Computed values

In the lab, CdSiP2 (I-42d) shows a density of 4 g/cm³ (chalcopyrite). Calculations on CdSiP₂ chalcopyrite with r2SCAN yield a density of 3.96 g/cm³, an energy above competing phases of -114 meV/atom and a cohesive energy of 3.42 eV/atom.

Calculations on CuAu-I ordered InGaAs2 (P-4m2) with r2SCAN+rVV10 yield a bulk modulus of 66 GPa.

With r2SCAN, we obtain for orthorhombic LaY₃Rh₃PtSbTe₃ (Amm2) (temperature: 300) a lattice thermal conductivity in its best direction at 300 K by the Boltzmann equation in r2SCAN of 2.00 W/(m K), a mean lattice thermal conductivity with one isotope of each element at 300 K by the Boltzmann equation in r2SCAN of 1.72 W/(m K), a share of the heat-carrying phonons' scattering that is by four-phonon collisions at 300 K by the Boltzmann equation in r2SCAN of 12.1 %, a free path beyond which half of the heat is carried at 300 K by the Boltzmann equation in r2SCAN of 24.9 nm, a lattice thermal conductivity along a at 300 K by the Boltzmann equation in r2SCAN of 2.00 W/(m K) and a lattice thermal conductivity along b at 300 K by the Boltzmann equation in r2SCAN of 1.49 W/(m K).

With r2SCAN+rVV10, we obtain for monoclinic Ga₇AsN₈ (Cm) a bulk modulus of 105 GPa.

With r2SCAN, we obtain for TaCoGe (F-43m) a volume of 15 Å³/atom.

With r2SCAN, we obtain for cubic LiAgSb (F4̄3m) a density of 6.06 g/cm³, an energy above competing phases of 41 meV/atom, a cohesive energy of 2.63 eV/atom and a states at Fermi level of 0.41 per eV per atom.

With r2SCAN+rVV10, we obtain for rhombohedral PbInTeI (R3m) a formation energy of -0.5 eV/atom.

Calculations on tetragonal CaPb₅ (P4/mmm) with r2SCAN yield a shear modulus of 16 GPa and a Young's modulus of 42 GPa.

With r2SCAN, we obtain for Rh2B (Pbcn) a volume of 12 Å³/atom.

Calculations on rhombohedral HfNb₃O₆ (R3̄) with r2SCAN yield a shear modulus of 69 GPa and a Young's modulus of 181 GPa.

Calculations on trigonal K₂BaNiV₂O₈ (P3̄m1) with r2SCAN+rVV10 yield a formation energy of -2.6 eV/atom.

With Boltzmann equation in r2SCAN, we obtain for cubic Ca₂TiO₄ (Fd3̄m) (temperature: 300) a mean lattice thermal conductivity in r2SCAN at 300 K of 13.1 W/(m K), a lattice thermal conductivity in its worst direction at 300 K by the Boltzmann equation in r2SCAN of 13.12 W/(m K), a ratio of the best direction's lattice thermal conductivity to the worst's at 300 K by the Boltzmann equation in r2SCAN of 1.00, a mean width of the phonons, as a share of their frequency, at 300 K by the Boltzmann equation in r2SCAN of 1.47 % and a share of the lattice thermal conductivity that is tunnelling between modes at 300 K by the Boltzmann equation in r2SCAN of 4.09 %.